polar orthorhombic (Pca21) ZrO2, (001) film at -2% biaxial strain, uniform polarization reversal with the polar and spacer layers swapping roles by r²SCAN+rVV10 → V/N_cation at the transition state 33.04 Å^3, theoretical band-gap energy (at the transition state) 4.70 eV
polar orthorhombic (Pca21) ZrO2 with Sr on 3.12% of the cation sites and compensating vacancies on 1.56% of the O sites, (001) film at -1% biaxial strain, one quasi-random Zr31SrO63 cell, uniform polarization reversal with oxygen crossing the cation planes, through Pbcm by r²SCAN+rVV10 → V/N_cation at the transition state 33.12 Å^3, theoretical band-gap energy (at the transition state) 3.83 eV
antipolar o-Hf0.5Zr0.5O2 (Pbca) with 6.25% Y cation substitution compensated by 1.56% vacancies on the O sublattice, clamped to the polar phase's (111) plane at 0% biaxial strain, in its own lowest orientation, one quasi-random Hf15Zr15Y2O63 cell by r²SCAN+rVV10 → volume per cation site 33.67 Å^3, mean of the two in-plane normal stresses (positive in tension) 0.4 GPa
polar orthorhombic (Pca21) ZrO2 with Cr on 6.25% of the cation sites and compensating vacancies on 1.56% of the O sites, stress-free, one quasi-random Zr30Cr2O63 cell by r²SCAN+rVV10 → volume per cation site 33.66 Å^3, avg. polar displacement of anions vs. ideal fluorite lattice sites 0.262 Å, total spin magnetic moment per cell, from a ferromagnetic starting configuration 6 μ_B
wurtzite-type AlN with gadolinium substituted on 16.7% of the cation sites, (0001) film at -2% biaxial strain, one quasi-random Al40Gd8N48 cell, uniform polarization reversal through the layered hexagonal structure by r²SCAN+rVV10 (remark: 4f levels left out) → V/N_cation at the transition state 22.03 Å^3, lattice parameter ratio c/a of the transition-state structure 1.608, theoretical band-gap energy (at the transition state) 2.93 eV
sphalerite-type Al0.67Sc0.33N with 4.17% Mg occupancy of the cation sites and 4.17% O occupancy of the anion sites, stress-free, one quasi-random Al30Sc16Mg2N46O2 cell by r²SCAN+rVV10 → volume per cation site 23.39 Å^3
(Mg, Ti) co-doped layered hexagonal GaN with 25% Mg and 25% Ti on the cation sites, layers held flat, stress-free, one quasi-random Ga24Mg12Ti12N48 cell by r²SCAN+rVV10 → volume per cation site 22.41 Å^3, ratio of the c to the a lattice parameter 1.292
polar orthorhombic (Pca21) Hf0.75Zr0.25O2 with La on 12.5% of the cation sites and compensating vacancies on 3.12% of the O sites, stress-free, one quasi-random Hf21Zr7La4O62 cell by r²SCAN+rVV10 → volume per cation site 34.68 Å^3, avg. polar displacement of anions vs. ideal fluorite lattice sites 0.229 Å
12.5 cat.% Y-doped tetragonal (P42/nmc) ZrO2 with charge-compensating vacancies on 3.12% of the oxygen sites and the dopants filling consecutive cation planes perpendicular to the c axis of the polar phase, stress-free, Zr28Y4O62 cell by r²SCAN+rVV10 → volume per cation site 33.97 Å^3
polar orthorhombic Hf0.5Zr0.5O2 (space group 29) with a cation-site C fraction of 6.25%, stress-free, one quasi-random Hf15Zr15C2O64 cell by r²SCAN+rVV10 → volume per cation site 33.52 Å^3, avg. polar displacement of anions vs. ideal fluorite lattice sites 0.264 Å
Ce-doped t-ZrO2 (P42/nmc, 6.25% Ce on cation sites), clamped to the polar phase's (111) plane at 0% biaxial strain, in its own lowest orientation, one quasi-random Zr30Ce2O64 cell by r²SCAN+rVV10 → volume per cation site 34.07 Å^3, mean of the two in-plane normal stresses (positive in tension) 0.5 GPa
polar orthorhombic (Pca21) Hf0.5Zr0.5O2 with La on 6.25% of the cation sites and compensating vacancies on 1.56% of the O sites, stress-free, one quasi-random Hf15Zr15La2O63 cell by r²SCAN+rVV10 → volume per cation site 34.17 Å^3, avg. polar displacement of anions vs. ideal fluorite lattice sites 0.278 Å
rock-salt phase of Al0.75Sc0.25N containing 18.8 at.% Mg (cation basis) with a compensating N-site vacancy fraction of 6.25%, stress-free, one quasi-random Al27Sc12Mg9N45 cell by r²SCAN+rVV10 → volume per cation site 18.99 Å^3
polar orthorhombic (Pca2_1) HfO2, Al on 6.25% of cation sites, Sc on 6.25% of cation sites, compensating O vacancies on 3.12% of O sites, stress-free, one quasi-random Hf28Al2Sc2O62 cell by r²SCAN+rVV10 → volume per cation site 32.79 Å^3, avg. polar displacement of anions vs. ideal fluorite lattice sites 0.208 Å
Hf0.5Zr0.5O2 (polar orthorhombic, Pca2_1) with Sc on 6.25% of cation sites and O-site vacancies of which 1.56% of O sites are compensating and 1.56% uncompensated, stress-free, one quasi-random Hf15Zr15Sc2O62 cell, uniform polarization reversal with oxygen crossing the cation planes, through Pbcm by r²SCAN+rVV10 → V/N_cation at the transition state 32.58 Å^3, theoretical band-gap energy (at the transition state) 1.13 eV
polar orthorhombic (Pca21) HfO2 with Sc on 6.25% of the cation sites and compensating vacancies on 1.56% of the O sites, (001) film at +1% biaxial strain, one quasi-random Hf30Sc2O63 cell by r²SCAN+rVV10 → volume per cation site 33.60 Å^3, avg. polar displacement of anions vs. ideal fluorite lattice sites 0.265 Å, mean of the two in-plane normal stresses (positive in tension) 4.6 GPa
polar orthorhombic (Pca21) HfO2 with Mg on 3.12% of the cation sites and compensating vacancies on 1.56% of the O sites, (001) film at -1% biaxial strain, one quasi-random Hf31MgO63 cell by r²SCAN+rVV10 → volume per cation site 32.65 Å^3, avg. polar displacement of anions vs. ideal fluorite lattice sites 0.282 Å, mean of the two in-plane normal stresses (positive in tension) -4.9 GPa
antipolar o-ZrO2 (Pbca) with 12.5% In cation substitution compensated by 3.12% vacancies on the O sublattice, stress-free, one quasi-random Zr28In4O62 cell by r²SCAN+rVV10 → volume per cation site 33.95 Å^3
polar orthorhombic (Pca21) HfO2 with La on 6.25% of the cation sites, Ce on 3.12% of the cation sites and compensating vacancies on 1.56% of the O sites, stress-free, one quasi-random Hf29La2CeO63 cell, uniform polarization reversal with oxygen crossing the cation planes, through Pbcm by r²SCAN+rVV10 → V/N_cation at the transition state 33.36 Å^3, theoretical band-gap energy (at the transition state) 2.07 eV
polar orthorhombic Hf0.5Zr0.5O2 (space group 29) with a cation-site Ge fraction of 9.38%, stress-free, one quasi-random Zr15Hf14Ge3O64 cell by r²SCAN+rVV10 → volume per cation site 33.38 Å^3, avg. polar displacement of anions vs. ideal fluorite lattice sites 0.212 Å
Ti-doped rocksalt Al0.75Sc0.25N with Ti on 12.5% of cation sites and charge-compensating cation vacancies on 4.17%, stress-free, one quasi-random Al28Sc12Ti6N48 cell by r²SCAN+rVV10 → volume per cation site 18.50 Å^3
wurtzite AlN alloyed with Be at 4.17% of the metal sites and O at 4.17% of the non-metal sites, stress-free, one quasi-random Al46Be2N46O2 cell, uniform polarization reversal through the layered hexagonal structure by r²SCAN+rVV10 → V/N_cation at the transition state 19.37 Å^3, lattice parameter ratio c/a of the transition-state structure 1.292, theoretical band-gap energy (at the transition state) 3.93 eV
wurtzite-structure AlN containing 25 at.% magnesium and 25 at.% zirconium relative to total cations, stress-free, one quasi-random Al24Mg12Zr12N48 cell, uniform polarization reversal through the layered hexagonal structure by r²SCAN+rVV10 → V/N_cation at the transition state 23.13 Å^3, lattice parameter ratio c/a of the transition-state structure 1.283, theoretical band-gap energy (at the transition state) 1.33 eV
wurtzite AlN alloyed with In at 8.33% of cation sites, where In-containing and In-free basal cation planes alternate, stress-free, Al44In4N48 cell, uniform polarization reversal through the layered hexagonal structure by r²SCAN+rVV10 → V/N_cation at the transition state 20.25 Å^3, lattice parameter ratio c/a of the transition-state structure 1.274, theoretical band-gap energy (at the transition state) 3.27 eV